Computed values

Calculations on a surface Rh atom (bonded to H and 9 Rh, and to As of the adsorbate; 0.1 Å above the adsorbate-free surface's top heavy atom; one of 3 alike) beside reacted AsH3 (split into As (on Rh) and 3 × H (on Rh)) on adsorbate-free Rh(111) (adsorption density 1.01 nm⁻²) with r2SCAN ΔSCF on r2SCAN+rVV10 geometries (remark: its lab check passed, but had no case like this; other products may be lower) yield a Rh 3d5/2 BE (vs. E_F, one-point calibration to experiment) of 307.07 eV, a rhodium 3d5/2 core-electron binding energy shift (ΔCEBE) from the same level in the substrate of -0.15 eV, a Rh 3d5/2 core-level shift excluding final-state screening, relative to the same line of the substrate of -0.36 eV and a ΔBE_final(Rh 3d5/2) vs. substrate peak of 0.21 eV.